Calculated properties

When Ba2InPbP (space group P21/m) is calculated with r2SCAN+rVV10, the colour CIELAB (L*) is 69, the colour CIELAB (a*) is 2, the colour CIELAB (b*) is 3 and the colour CIELAB (C*) is 4.